Computed values

Q: What does MACE-MPA-0 (machine-learned potential) give for the tantalum niobium antimonide TaNb₃Sb₄ (space group C2)?
A: The frequency of the lowest Γ-point optical mode (negative values denote imaginary frequencies) is 46.68 cm^-1.

Q: What does PET-OMat-S (machine-learned potential) give for the iron tin silicide Fe₄SnSi₃ (space group R3)?
A: The frequency of the lowest Γ-point optical mode (negative values denote imaginary frequencies) is 141.8 cm^-1.

Task: estimate the PET-OMAD-S (machine-learned potential) result for ReO3-type WO₃.
Answer: frequency of the lowest Γ-point optical mode (negative values denote imaginary frequencies) -190.8 cm^-1

Task: estimate the GGA-PBEsol result for Ga₅AlN₅Sb (space group P3m1).
Answer: frequency of the lowest Γ-point optical mode (negative values denote imaginary frequencies) 25.36 cm^-1

Task: estimate the SevenNet-l3i5 (machine-learned potential) result for LiCaHgAl (space group F-43m).
Answer: frequency of the lowest Γ-point optical mode (negative values denote imaginary frequencies) 69.85 cm^-1

Q: What does PET-OMat-S (machine-learned potential) give for the tungsten silicide WSi (space group P6̄m2)?
A: The frequency of the lowest Γ-point optical mode (negative values denote imaginary frequencies) is 319.4 cm^-1.

Q: What does GGA-PBEsol give for the hafnium tantalum germanide HfTaGe₂ (space group P4/mmm)?
A: The frequency of the lowest Γ-point optical mode (negative values denote imaginary frequencies) is 49.26 cm^-1.

Task: estimate the GGA-PBEsol result for intermetallic WMo (space group Cmmm).
Answer: frequency of the lowest Γ-point optical mode (negative values denote imaginary frequencies) 143.5 cm^-1

Q: What does Stillinger-Weber (force field) give for ZnHgSeTe (space group R3m)?
A: The frequency of the lowest Γ-point optical mode (negative values denote imaginary frequencies) is 57.66 cm^-1.

Q: What does MACE-MPA-0 (machine-learned potential) give for Al₃AsSb₂ (space group P3m1)?
A: The frequency of the lowest Γ-point optical mode (negative values denote imaginary frequencies) is 49.92 cm^-1.

Q: What does rev-vdW-DF2 give for the zirconium hafnium oxide ZrHfO₄ (space group P4̄m2)?
A: The frequency of the lowest Γ-point optical mode (negative values denote imaginary frequencies) is 104.4 cm^-1.

Q: What does PET-OMAD-S (machine-learned potential) give for intermetallic Hf₅Nb (space group Pmm2)?
A: The frequency of the lowest Γ-point optical mode (negative values denote imaginary frequencies) is -87.17 cm^-1.

Task: estimate the GGA-PBE result for ScYN2 (space group P4/mmm) (on the lattice of ScInN2) (remark: doubtful).
Answer: frequency of the lowest Γ-point optical mode (negative values denote imaginary frequencies) -145.7 cm^-1

Q: What does PET-OMat-S (machine-learned potential) give for intermetallic TaNiAl₂ (space group I4/mmm)?
A: The frequency of the lowest Γ-point optical mode (negative values denote imaginary frequencies) is 40.55 cm^-1.

Q: What does PET-MAD-S 1.6 (machine-learned potential) give for the silver zinc indium selenide AgZn₂InSe₄ (space group Pm)?
A: The frequency of the lowest Γ-point optical mode (negative values denote imaginary frequencies) is 17.58 cm^-1.

Q: What does GGA-PBE give for matlockite-type LaOCl (+3% biaxial strain parallel to (001))?
A: The frequency of the lowest Γ-point optical mode (negative values denote imaginary frequencies) is 80.24 cm^-1, the average high-frequency dielectric constant is 4.282, the polarization-averaged long-wavelength refractive index is 2.069 and the linear birefringence (e-ray index minus o-ray index) is -0.059.